Calculated properties

Pr<sub>2</sub>Br<sub>5</sub> (P2<sub>1</sub>/m) was studied in r2SCAN+rVV10, where its mean net atomic charge of Pr from Bader analysis equals 1.79 e and its mean net atomic charge of Br from Bader analysis equals -0.72 e.
Eu3AuO6 (P-1) was studied in r²SCAN, where its mean net atomic charge of Eu from Bader analysis equals 2.07 e, its mean net atomic charge of Au from Bader analysis equals 1.11 e and its mean net atomic charge of O from Bader analysis equals -1.22 e.